First-principles data

Sn2HfSeS5 (P3m1); hybrid DFT (HSE06); theoretical band gap: 1.28 eV
Ga4Pt4K (I422); DFT (r2SCAN); energy of formation: -0.57 eV per atom
Zn14Rh3Y2 (R-3m); DFT (r2SCAN); density: 7.87 g/cm³; energy above competing phases: 10 meV/atom; cohesive energy: 2.80 eV/atom; states at Fermi level: 0.45 per eV per atom
AlScCO (P63mc); PBE0; theoretical least direct gap: 4.19 eV; density: 3.60 g/cm³
BiLuBaS4 (Pnma); DFT (PBEsol) (remark: without LO-TO splitting); top optical phonon: 313 cm⁻¹
SiH2 (Pnma); hybrid DFT (HSE06); theoretical least direct gap: 3.97 eV
AcNaO2 (R-3m); hybrid DFT (HSE06); theoretical band gap: 4.27 eV
BaAgTeF (P4/nmm); hybrid DFT (HSE06); theoretical least direct gap: 2.52 eV
ZrCl3 (C2/m); r²SCAN+D4; static permittivity: 6.3
Al2CO (R-3m); DFT (r2SCAN); energy of formation: -1.22 eV per atom
AsF3 (Pna21); DFT (r2SCAN) (remark: without LO-TO splitting); top optical phonon: 699 cm⁻¹
β-HgS (F-43m); HSE06+D3; net moment: 0.00 μB per atom
NiThSi2 (Cmcm); DFT (r2SCAN); net moment: 0.00 μB per atom
TiMgAc2O6 (P21/m); DFT (r2SCAN); volume: 12.8 Å³ per atom
InAc3O6 (R-3); DFT (r2SCAN); density: 8.06 g/cm³; energy above competing phases: 69 meV/atom; cohesive energy: 6.13 eV/atom
NaTl3Th2Te6 (C2/m); r²SCAN+rVV10; energy of formation: -1.03 eV per atom
Sn2SeBr2 (P-3m1); r²SCAN+rVV10; net moment: 0.00 μB per atom
NiCrB3 (Cmcm); DFT (r2SCAN); volume: 7.8 Å³ per atom
Tl4O (P-3m1); r²SCAN+rVV10; net moment: 0.00 μB per atom
Nb2PTe2 (P-3m1); r²SCAN+rVV10; spin polarisation of the current, negative for the minority spin: 0.0 %; root-mean-square Fermi velocity: 5.15 10⁵ m/s; lowest plasma frequency of any direction: 0.91 eV; resistivity times mean free path: 21.7 10⁻¹⁶ Ω m²; resistivity times mean free path, along the best axis: 14.9 10⁻¹⁶ Ω m²; resistivity times mean free path, along the worst axis: 271.2 10⁻¹⁶ Ω m²
Zn4Sb2S7 (Imm2); r²SCAN+rVV10; density: 4.09 g/cm³; cohesive energy: 3.25 eV/atom
Pd7Ca8 (Pm-3m); DFT (r2SCAN); width of the hyperbolic range of photon energy: 0.00 eV; chroma C*: 13; lightness L*: 85; redness a*: 3; yellowness b*: 13; least plasma energy over polarisations: 3.49 eV
GaRaBO4 (I-4); DFT (r2SCAN); density: 6.13 g/cm³; energy above competing phases: 177 meV/atom; cohesive energy: 5.57 eV/atom
Na7Pd3As (R3m), no spin; DFT (r2SCAN); density: 3.07 g/cm³; cohesive energy: 2.25 eV/atom; states at Fermi level: 0.661 per eV per atom
PdRb2As2 (Cmcm); r²SCAN+rVV10; volume: 29.9 Å³ per atom
Nb3TlS6 (P-62m); DFT (r2SCAN); least plasma energy over polarisations: 0.23 eV; share of sunlight that a flat surface absorbs: 71 %; transmittance of daylight through a film 200 nm thick: 14 %; ratio of the second-greatest to the greatest of the three principal plasma energies: 1; reflectance at 555 nm: 30 %; plasmonic quality −ε1/ε2 at 555 nm: 0.00
Sr3Li4Sb4 (Immm); r²SCAN+rVV10; density: 4.55 g/cm³; energy above competing phases: -17 meV/atom; cohesive energy: 3.18 eV/atom; states at Fermi level: 0.10 per eV per atom [measured: density 4.52 g/cm³ (single crystal, measured density)]
Zr4V3O28P5 (P-1); DFT (r2SCAN); volume: 15.2 Å³ per atom
Li2HgSCl2 (Cmc21); r²SCAN+rVV10; lowest optical vibration at Γ: 33 cm⁻¹; highest vibration at Γ, with the longitudinal shift: 428 cm⁻¹; mean frequency of the polar vibrations: 59 cm⁻¹
InPdLi2 (F-43m); phonons alone in PBEsol, at 300 K; mean free path of electrons at 300 K: 11.5 nm
NbSrO3 (Im-3); DFT (r2SCAN); energy of formation: -3.09 eV per atom
GaAgTe2 (I-42d); HSE06+D3; energy of formation: -0.31 eV per atom [measured: formation enthalpy -119.6 kJ/mol (298 K, EMF)]